Formula  Symmetry  Case  Theory  Calculated VBM–CBM gap [eV]
GaAl<sub>2</sub>NP<sub>2</sub>  No. 156  -0.5% biaxial strain in the (0001) plane  r²SCAN  0.52